First-principles data

We ran r2SCAN+SOC on Sr₃GeP₄ (Pnma) and found that its hole-band spin splitting is 0.00 meV, its linear spin-splitting coefficient for holes is 0.00 eV Å, its conduction-band spin splitting is 0.00 meV and its conduction band spin splitting parameter α_c is 0.00 eV Å.
We ran r2SCAN on Hf₄NbIr₃ (I4/mmm) and found that its modulus of the niobium nuclear quadrupole coupling e²Qq/h is 15.5 MHz and its highest Nb NQR frequency is 2.58 MHz.
We ran r2SCAN on Na5Ce3S8 (R-3m) and found that its magnetic moment per atom is 0.00 μB/atom.
We ran r2SCAN on MnPt₅ (C2/m) and found that its nearest-neighbour bond length d(Mn–Pt) is 2.71 Å and its distance between nearest platinum atoms is 2.74 Å.
We ran r2SCAN on AgRhMo₂O₈ (P3̄m1) and found that its electron mass m* in the basal (ab) plane is 1.9 m_e.
When CuIrF₆ (C2/c) is calculated with r2SCAN, the calculated dE_g^dir/d ln V is 2.38 eV, the d(log moment)/d(log volume) is 0.01 and the B is 45.7 GPa.
When Sc2MnSnC (P4/mmm) is calculated with r2SCAN, the plasma energy ħω_p is 1.75 eV, the rms Fermi velocity ⟨v_F²⟩^(1/2) is 3.38 ×10⁵ m/s, the electrical resistivity times electron MFP is 60.1 ×10⁻¹⁶ Ω m², the minimum plasma energy ħω_p is 1.63 eV, the maximum plasma energy ħω_p is 1.95 eV and the ρ_0λ along the best axis is 49.7 ×10⁻¹⁶ Ω m².
We ran r2SCAN on La₃Rh₂AgIn₃ (P6̄2m) and found that its plasma energy ħω_p is 3.43 eV, its rms Fermi velocity ⟨v_F²⟩^(1/2) is 4.00 ×10⁵ m/s, its electrical resistivity times electron MFP is 18.2 ×10⁻¹⁶ Ω m², its minimum plasma energy ħω_p is 2.39 eV, its maximum plasma energy ħω_p is 4.89 eV and its ρ_0λ along the best axis is 9.49 ×10⁻¹⁶ Ω m².